First-principles data

amorphous HfO2 with 6.7 OH per nm², carrying the product of O-H* + RuCpEt(CO)2 → O-RuEt(CO)2* + CpH, reaction RuEt(CO)2* + H2 → RuH(CO)2* + C2H6, 1.19 nm² of surface per supercell / optB88-vdW//r2SCAN+rVV10 (remark: not checked against measurements; one patch of a glass that a learned potential made; the precursor's own reaction is doubtful) / apparent barrier (transition state vs. separated reactants) 0.58 eV / largest local barrier along the path, from an on-path minimum 0.30 eV / reaction energy to the adsorbed products, relative to the separated reactants -0.53 eV / reaction energy from the separated reactants to the separated products -0.54 eV
W (110), bare, reaction C5H14NSi* + H2 → SiMe3(NMe2) + H* at a full inhibitor layer of (dimethylamino)trimethylsilane (bound by SiMe3(NMe2) → SiC5H14N* + ½ H2; 2.0 per nm²), cell footprint 1.48 nm², gas pressure set to 10 Pa / transition-state theory on rev-vdW-DF2//r2SCAN+rVV10 (remark: r2SCAN+rVV10 missed its lab check on layers' densities and losses; the saddle may be that of another motion) / Arrhenius activation energy at 250 °C, relative to the adsorbed state 0.29 eV / log10 of the first-order rate constant for reaction of the adsorbed species, in s⁻¹, at 250 °C 7.3 / log10 k_r (reverse reaction, k_r in s⁻¹) at 250 °C 6.8 / log10 of the reaction probability per impingement at T = 250 °C -4.7